DFT results

Q: What does r2SCAN+rVV10 give for a single gold atom on the (110) face of tungsten?
A: The d_min(adatom–W) at the saddle point of the lowest-energy hopping path is 2.62 Å, the zTS − z_top(clean) for the lowest-barrier hop is 2.22 Å, the Bader charge at the transition state of the lowest-barrier hop is -0.50 e and the abs(ms) of the adatom from Hirshfeld partitioning, saddle point of the lowest-barrier hop is 0.00 Bohr magnetons.